DFT results

formula, case, method, remark, result
"clean, OH-free siloxane surface of α-quartz SiO2(0001)", "reaction SiH(NMe2)3 → SiH(NMe2)2* + NMe2* (dissociative adsorption), calculated in a cell of 1.44 square nanometers", RPBE//r²SCAN+rVV10, r2SCAN+rVV10 missed its lab check on barriers; another bond may react more easily; may be largely strain, Ea (reverse) 0.22 eV
"beta-Si3N4 (0001) surface, 6.0 NH2/nm² + 6.0 NH/nm²", "reaction N-H* + Cu(acac)2 → N-Cu(acac)* + Hacac (first ligand exchange), cell cross-section 1.50 nm² parallel to the surface", r²SCAN+rVV10, this method missed its lab check on barriers; a higher saddle may lie on the way; the saddle covers only a later part of the step; the saddle covers only part of the step, reverse reaction barrier relative to the adsorbed product state 0.01 eV